Computed values

compound, case, functional, remark, result
IrCl(CO)3_ads + Zn(C2H5)_ads → Zn(C2H5)Cl_ads + Ir(CO)3_ads over Ir(111), -, harmonic transition-state theory on r²SCAN+rVV10//rev-vdW-DF2, "the same calculation in rev-vdW-DF2 missed its lab check on barriers; a bond is so stretched that an adsorbate may be little more than its pieces; no saddle, and the path may rise further", "log10(k_rev/s⁻¹) at 300 °C, per site at unit coverages 11.9"
reaction H2* → 2 H* on Ru(0001) precovered with 1.9 dmbd per nm², "1.59 nm² cell, dmbd: 2,3-dimethylbutadiene", harmonic transition-state theory on RPBE//rev-vdW-DF2, -, "log10(k_rev/s⁻¹) at 300 °C, per site at unit coverages 7.4; log10 of the reactive sticking probability at 300 °C, assuming no blocking by the layer -0.5"
surface reaction Ti(CH3)2* + H* → Ti(CH3)* + CH4* on the Al-terminated Al3Ti(110) surface, -, harmonic transition-state theory on RPBE//rev-vdW-DF2, "the saddle is only one stage's, and another may be higher; DFT didn't follow the whole path", "log10(k_rev/s⁻¹) at 300 °C, per site at unit coverages 4.6"
SiCl3CH3(ads) → CH3(ads) + SiCl3(ads) on Si-terminated t-WSi2(112), -, harmonic transition-state theory on RPBE//rev-vdW-DF2, "only an estimate, as no saddle converged", "log10(k_rev/s⁻¹) at 300 °C, per site at unit coverages -14.9; log10 of the reactive sticking coefficient at 300 °C -24.0"
the reaction HCl* + O* → OH* + Cl* on Si-terminated C54-TiSi2(111), -, harmonic transition-state theory on optB88-vdW//rev-vdW-DF2, the same calculation in rev-vdW-DF2 missed its lab check on barriers, "log10(k_rev/s⁻¹) at 300 °C, per site at unit coverages 10.2"
reaction Ru(cyclo[C(CHCH3)CHCHCHCH])(EtCp)* → Ru(EtCp)* + cyclo[C(CHCH3)CHCHCHCH]* on Al-terminated RuAl(100), -, harmonic transition-state theory on RPBE//rev-vdW-DF2, -, "log10(k_rev/s⁻¹) at 300 °C, per site at unit coverages -0.6"
cleavage of adsorbed SiH3OC(CF3)(CHC(CF3)(O)) into surface-bound hexafluoroacetylacetonate and SiH3 on the (111) face of copper, hfac: hexafluoroacetylacetonate, harmonic transition-state theory on RPBE//rev-vdW-DF2, it probably has a faster way to split, "log10(k_rev/s⁻¹) at 300 °C, per site at unit coverages 6.1; log10 of the reactive sticking coefficient at 300 °C -18.1"
decomposition of adsorbed Mo(CO)(NO) to adsorbed Mo(NO) and adsorbed CO on the Mo(110) surface, -, harmonic transition-state theory on optB88-vdW//rev-vdW-DF2, the same calculation in rev-vdW-DF2 missed its lab check on barriers; a ligand is bound by another atom than usual, "log10(k_rev/s⁻¹) at 300 °C, per site at unit coverages 7.0"